Calculated properties

crystal  symmetry  system  theory  remark  result
orthorhombic lanthanum tantalate  -  biaxially strained by +1.2% in the (001) plane  DFT (PBEsol)  -  maximum distance from Ta to its first-shell neighbors 2.059 angstrom; strain perpendicular to the (001) plane -1.136 %
ordered Sn0.25Si0.75O2  P3, No. 143  -  RPBE  doubtful: it includes the strain energy of another functional's geometry  enthalpy of formation -2.06 eV per atom
O6Pb2SnTi  P4/mmm, No. 123  -  SevenNet-l3i5 (machine-learned potential)  without LO-TO splitting  maximum zone-center phonon frequency (no LO-TO splitting) 702 cm^-1
Co3Pd  P-6m2, No. 187  -  DFT (PBEsol)  -  total magnetic moment per atom 1.34 μ_B/atom